{"formula": "excess chlorine atom in a-Ta₇₅Si₂₅", "case": "average over structural realizations", "xc": "r²SCAN", "remark": "not checked against measurements; a most stable site has a host atom moved to another place, and a lower one may have been missed; the glass itself settled at a site, which makes this unsure; a learned potential made the glass", "zero-point shift in the most-stable-site solution energy relative to Cl₂(g) [eV]": 0.04, "ΔE_ZPE for the activation energy of diffusion [eV]": -0.02}